With transition-state theory on r²SCAN+rVV10, we obtain for one Kr atom in SiN:H (amorphous, H content 20 at.%, model Si44N62H26) (one cell's bottleneck, 7 Si/7 N ring, center 1.42 Å from nearest undisplaced glass atom, min. contact Kr–H 2.19 Å) (remark: not checked against measurements; the glass is a bond-switching model; bonds of the glass change; uncertain by an order of magnitude or more; a real film may be far more permeable) a log10(P in mol/m/s/Pa) for the given cell, dilute-gas regime, 25 °C of -93.2, a log10(P in mol/m/s/Pa) for the given cell, dilute-gas regime, 200 °C of -64.0 and a log10(P in mol/m/s/Pa) for the given cell, dilute-gas regime, 400 °C of -49.2.
With ωB97X-D3(BJ), we obtain for gaseous 1-C4H8⁺ (doublet, cation of: 1-butene) a Hirshfeld spin on the CH unit of 0.30 and a Hirshfeld spin on the CH3 unit of 0.01.
Calculations on the bimolecular oxidative-addition reaction between Pt(CH3)2(g) and CH3CH2I(g) producing Pt(C2H5)(CH3)2I(g) with transition-state theory with Eckart tunneling on ωB97M-V//ωB97X-D3(BJ) (remark: this method missed its lab check on rates; overstated, as the saddle lies below the reactants; may be far slower at low pressure; backside and radical paths weren't searched) yield a log10 of the per-collision reaction probability at 100 °C in the high-pressure limit of -4.3, a log10 of the per-collision reaction probability at 200 °C in the high-pressure limit of -4.6, a log10 of the per-collision reaction probability at 300 °C in the high-pressure limit of -4.8 and a log10 of the per-collision reaction probability at 400 °C in the high-pressure limit of -4.9.
With rev-vdW-DF2, we obtain for Co(CH2CHCH2)(CO)3 on Co/Si-terminated CoSi(100) in the presence of preadsorbed CO (3.8 × 10¹⁴ cm⁻²) (slab area 1.56 × 10⁻¹⁴ cm² per cell) a maximum C-C bond length within the adsorbate of 1.45 Å and a longest C-O bond length in the adsorbate of 1.27 Å.